We ran r²SCAN on Hf3Ti4As4 [Immm] and found that its unscreened intraband plasma energy is 2.97 eV, its smallest principal Drude plasma energy ħω_p is 2.64 eV, its lowest plasmon frequency is 19.37 eV, its solar energy absorption of an opaque layer is 47 %, its visible light transmittance of a 10 nm film is 23 % and its hyperbolic bandwidth is 0.00 eV.